Computed values

ωB97X-D3(BJ) run on saddle point for the gas-phase Nb(CH3)3F2 + Al(CH3)3 → Nb(CH3)4F + Al(CH3)2F ligand-exchange reaction, spin multiplicity 1, reaction step 2/2 finished: Al-F bond distance (bond that forms during the reaction) = 1.68 angstrom, Mayer bond index of the Al-F bond that the reaction creates = 1.00